According to rev-vdW-DF2, S in place of one Si atom 0.4 Å below the Si-terminated NbSi2(10-12) surface (remark: this method missed its lab check on pure metals) has a S-for-Si substitutional energy with μ(S) = E(H2S, gas) − E(H2, gas) and μ(Si) = E(solid Si) per atom of -1.44 eV and a solute segregation energy (zero at the corresponding site 4.1 Å deep, negative where this site is more stable) of -1.63 eV.

At the rev-vdW-DF2 level, substitutional Rh at the Ni site 4.0 Å below the Ni/Si-terminated NiSi(111) surface (cell edges b₀ < a₀ < c₀) (remark: this method missed its lab check on pure metals) shows a ΔE for host + Rh(s) → host with Rh replacing one Ni + Ni(s, ferromagnetic) of -0.44 eV.

At the RPBE on rescaled rev-vdW-DF2 geometries level, substitutional Mo at a top-layer Si site of the Si-terminated CoSi2(111) surface (Mo moves off-site on relaxation) (remark: the same calculation in rev-vdW-DF2 missed its lab check on pure metals; the thin clean slab is slightly more stable with its upper planes slid) shows a substitutional formation energy E_form (Mo supplied by solid molybdenum, Si removed to solid silicon) of 0.69 eV and a solute segregation energy (zero at the corresponding site 6.1 Å deep, negative where this site is more stable) of 0.21 eV.

According to r2SCAN+rVV10 on rescaled rev-vdW-DF2 geometries, Si-terminated IrSi(011) with one Ir atom 0.8 Å below the surface replaced by S (axis convention b < a < c, S relaxes away from the substitutional site) (remark: the same calculation in rev-vdW-DF2 missed its lab check on pure metals) has a S-for-Ir substitutional energy with μ(S) = E(H2S, gas) − E(H2, gas) and μ(Ir) = E(solid Ir) per atom of 0.52 eV.

According to RPBE on rescaled rev-vdW-DF2 geometries, N in place of one Si atom in the top plane of the Si-terminated hexagonal MoSi2(10-11) surface (N moves off-site on relaxation) (remark: the same calculation in rev-vdW-DF2 missed its lab check on pure metals) has a substitutional incorporation energy (N source: gaseous NH3 minus 3/2 H2, Si sink: crystalline Si) of 1.32 eV and a solute segregation energy (zero at the corresponding site 4.5 Å deep, negative where this site is more stable) of -2.73 eV.

According to BEEF-vdW on rescaled rev-vdW-DF2 geometries, substitutional As on one Si site 2.5 Å below the Si-terminated (112) surface of tetragonal WSi2 (remark: the same calculation in rev-vdW-DF2 missed its lab check on pure metals) has a substitutional incorporation energy (As source: gaseous AsH3 minus 3/2 H2, Si sink: crystalline Si) of 0.22 eV and a solute segregation energy (zero at the corresponding site 4.4 Å deep, negative where this site is more stable) of 0.09 eV.

At the BEEF-vdW on rescaled rev-vdW-DF2 geometries level, Al-terminated Al3Ti(110) with one Ti atom 4.0 Å below the surface replaced by P (P moves off-site on relaxation) (remark: the same calculation in rev-vdW-DF2 missed its lab check on pure metals) shows a substitutional incorporation energy (P source: gaseous PH3 minus 3/2 H2, Ti sink: crystalline Ti) of 1.65 eV.

At the r2SCAN+rVV10 on rescaled rev-vdW-DF2 geometries level, C in place of one Si atom 5.4 Å below the Si-terminated C49-TiSi2(021) surface (axes a < c < b) (remark: the same calculation in rev-vdW-DF2 missed its lab check on pure metals; the real surface would probably be partly covered by its own adatoms) shows a substitution energy E_subst with CH4 gas minus 2 H2 as the C source and solid Si as the Si sink of 3.07 eV.

According to rev-vdW-DF2, one Ni dopant at a first-layer W lattice site of the W(100) slab (remark: this method missed its lab check on pure metals) has an E_sub (Ni replacing W, vs. solid W and FM solid Ni) of -0.80 eV and a solute segregation energy (zero at the corresponding site 4.6 Å deep, negative where this site is more stable) of -1.96 eV.

According to RPBE on rescaled rev-vdW-DF2 geometries, Si-terminated Mo3Si(110) with one Mo atom 0.6 Å below the surface replaced by Ta (remark: the same calculation in rev-vdW-DF2 missed its lab check on pure metals) has a substitutional formation energy E_form (Ta supplied by solid tantalum, Mo removed to solid molybdenum) of -0.45 eV and a solute segregation energy (zero at the corresponding site 4.1 Å deep, negative where this site is more stable) of -0.30 eV.

According to rev-vdW-DF2, a substitutional In impurity at a lattice site 2.1 Å beneath the (0001) surface of Ru (remark: this method missed its lab check on pure metals) has a substitutional incorporation energy (In source: gaseous InH3 minus 3/2 H2, Ru sink: crystalline Ru) of -0.92 eV and a solute segregation energy (zero at the corresponding site 4.2 Å deep, negative where this site is more stable) of 0.10 eV.

According to BEEF-vdW on rescaled rev-vdW-DF2 geometries, Cl substituting for one Ti atom at a depth of 5.1 Å in Si/Ti-terminated Ti5Si3(0001) (Cl moves off-site on relaxation) (remark: the same calculation in rev-vdW-DF2 missed its lab check on pure metals; not fully relaxed) has an E_f(Cl_Ti) vs. HCl(g) − 0.5 H2(g) and solid Ti of 2.30 eV.

At the rev-vdW-DF2 level, one S dopant at a first-layer Cu lattice site of the Cu(110) slab (remark: this method missed its lab check on pure metals; metastable, as the impurity lies lower away from the site) shows a S-for-Cu substitutional energy with μ(S) = E(H2S, gas) − E(H2, gas) and μ(Cu) = E(solid Cu) per atom of -1.21 eV and a solute segregation energy (zero at the corresponding site 3.7 Å deep, negative where this site is more stable) of -1.77 eV.

At the RPBE on rescaled rev-vdW-DF2 geometries level, substitutional Ta at the Co site 0.9 Å below the Co/Si-terminated CoSi(100) surface (remark: the same calculation in rev-vdW-DF2 missed its lab check on pure metals; the clean slab may be magnetic) shows a ΔE for host + Ta(s) → host with Ta replacing one Co + Co(s, ferromagnetic) of 0.97 eV.

According to rev-vdW-DF2, Al-doped ferromagnetic Ni(100) (one Ni site substituted, 1.7 Å below the surface) (remark: this method missed its lab check on pure metals) has a ΔE for host + Al(s) → host with Al replacing one Ni + Ni(s, ferromagnetic) of -1.57 eV and a solute segregation energy (zero at the corresponding site 5.2 Å deep, negative where this site is more stable) of 0.03 eV.

According to r2SCAN+rVV10 on rescaled rev-vdW-DF2 geometries, P in place of one Al atom 5.8 Å below the Al-terminated RuAl(100) surface (remark: the same calculation in rev-vdW-DF2 missed its lab check on pure metals) has a substitutional incorporation energy (P source: gaseous PH3 minus 3/2 H2, Al sink: crystalline Al) of -0.29 eV.

At the r2SCAN+rVV10 on rescaled rev-vdW-DF2 geometries level, a substitutional B impurity at a lattice site 3.7 Å beneath the (100) surface of Rh (B moves off-site on relaxation) (remark: the same calculation in rev-vdW-DF2 missed its lab check on pure metals) shows a substitutional incorporation energy (B source: gaseous BH3 minus 3/2 H2, Rh sink: crystalline Rh) of 0.23 eV.

At the r2SCAN+rVV10 on rescaled rev-vdW-DF2 geometries level, a substitutional Ru impurity at a lattice site 4.4 Å beneath the (110) surface of Mo (remark: the same calculation in rev-vdW-DF2 missed its lab check on pure metals) shows a substitutional formation energy E_form (Ru supplied by solid ruthenium, Mo removed to solid molybdenum) of 0.62 eV.

According to BEEF-vdW on rescaled rev-vdW-DF2 geometries, a substitutional Mo impurity at a lattice site 1.9 Å beneath the (100) surface of Pd (remark: the same calculation in rev-vdW-DF2 missed its lab check on pure metals) has a substitutional formation energy E_form (Mo supplied by solid molybdenum, Pd removed to solid palladium) of -1.14 eV and a solute segregation energy (zero at the corresponding site 3.9 Å deep, negative where this site is more stable) of -0.07 eV.

At the RPBE on rescaled rev-vdW-DF2 geometries level, substitutional Ru at a top-layer Si site of the Si-terminated PtSi(011) surface (axis convention b < a < c, Ru relaxes away from the substitutional site) (remark: the same calculation in rev-vdW-DF2 missed its lab check on pure metals) shows a substitutional formation energy E_form (Ru supplied by solid ruthenium, Si removed to solid silicon) of 1.99 eV and a solute segregation energy (zero at the corresponding site 5.1 Å deep, negative where this site is more stable) of -0.34 eV.

According to r2SCAN+rVV10 on rescaled rev-vdW-DF2 geometries, Si-terminated TaSi2(10-12) with one Ta atom 0.8 Å below the surface replaced by Pt (remark: the same calculation in rev-vdW-DF2 missed its lab check on pure metals) has a substitutional formation energy E_form (Pt supplied by solid platinum, Ta removed to solid tantalum) of 0.29 eV and a solute segregation energy (zero at the corresponding site 4.2 Å deep, negative where this site is more stable) of -1.54 eV.

According to r2SCAN+rVV10 on rescaled rev-vdW-DF2 geometries, Si substituting for one Co atom at a depth of 2.1 Å in Al/Co-terminated CoAl(110) (remark: the same calculation in rev-vdW-DF2 missed its lab check on pure metals; the slab may have a lower magnetic state; metastable, as a structure with a displaced host atom lies lower) has a ΔE for host + Si(s) → host with Si replacing one Co + Co(s, ferromagnetic) of 1.22 eV and a solute segregation energy (zero at the corresponding site 4.1 Å deep, negative where this site is more stable) of -1.00 eV.

According to RPBE on rescaled rev-vdW-DF2 geometries, Si in place of one Al atom 5.7 Å below the Al-terminated NiAl(100) surface (remark: the same calculation in rev-vdW-DF2 missed its lab check on pure metals; the clean slab may be magnetic) has a substitutional formation energy E_form (Si supplied by solid silicon, Al removed to solid aluminum) of 0.39 eV.

According to rev-vdW-DF2, Ge_Ta defect at a depth of 3.7 Å in N-terminated ε-TaN(10-11) (remark: this method missed its lab check on pure metals; metastable, as a structure with a displaced host atom lies lower) has a substitutional formation energy E_form (Ge supplied by solid germanium, Ta removed to solid tantalum) of 5.48 eV.

According to RPBE on r2SCAN geometries, Mo on Ti's site in amorphous Ti38B25N37 (mean over sites) (remark: not checked against measurements; a learned potential made the glass) has an energy of substitution with Mo and Ti chemical potentials taken from the bulk elements of 1.97 eV.

At the rev-vdW-DF2 level, substitutional Zr at the Al site 2.2 Å below the Al/Ir-terminated IrAl(110) surface (remark: this method missed its lab check on pure metals) shows a substitutional formation energy E_form (Zr supplied by solid zirconium, Al removed to solid aluminum) of 0.28 eV and a solute segregation energy (zero at the corresponding site 4.4 Å deep, negative where this site is more stable) of -0.35 eV.

According to rev-vdW-DF2, one zinc atom incorporated in gamma-phase TiAl at the aluminum lattice site 2.7 Å below the (110) surface terminated by aluminum (planes indexed using the cell with four atoms) (remark: this method missed its lab check on pure metals) has a substitutional formation energy E_form (Zn supplied by solid zinc, Al removed to solid aluminum) of 0.38 eV and a solute segregation energy (zero at the corresponding site 5.5 Å deep, negative where this site is more stable) of -0.01 eV.

According to BEEF-vdW on rescaled rev-vdW-DF2 geometries, a substitutional Ga impurity at a lattice site 4.6 Å beneath the (110) surface of Ta (remark: the same calculation in rev-vdW-DF2 missed its lab check on pure metals) has a substitutional incorporation energy (Ga source: gaseous GaH3 minus 3/2 H2, Ta sink: crystalline Ta) of -1.53 eV.

At the r²SCAN level, Al on W's site in amorphous W36Si14N50 (mean over sites) (remark: not checked against measurements; a learned potential made the glass; the glass settled further at some sites) shows an energy of substitution with Al and W chemical potentials taken from the bulk elements of -1.31 eV.

At the RPBE on rescaled rev-vdW-DF2 geometries level, Pt in place of one Si atom in the top plane of the Si-terminated NiSi2(111) surface (remark: the same calculation in rev-vdW-DF2 missed its lab check on pure metals) shows a substitutional formation energy E_form (Pt supplied by solid platinum, Si removed to solid silicon) of 0.45 eV and a solute segregation energy (zero at the corresponding site 4.6 Å deep, negative where this site is more stable) of 1.09 eV.

According to rev-vdW-DF2, O in place of one Ni atom 0.7 Å below the Ni-terminated δ-Ni2Si(100) surface (axes b < a < c, O relaxes off the site) (remark: this method missed its lab check on pure metals; the clean slab may be magnetic) has an E_sub (O vs. H2O(g) − H2(g), Ni vs. FM solid Ni) of 0.64 eV.

At the BEEF-vdW on rescaled rev-vdW-DF2 geometries level, Ru_Si in RhSi(011) (MnP type, Si termination, depth 1.4 Å) (cell edges b₀ < a₀ < c₀) (remark: the same calculation in rev-vdW-DF2 missed its lab check on pure metals) shows a substitutional formation energy E_form (Ru supplied by solid ruthenium, Si removed to solid silicon) of 3.33 eV and a solute segregation energy (zero at the corresponding site 4.2 Å deep, negative where this site is more stable) of -0.47 eV.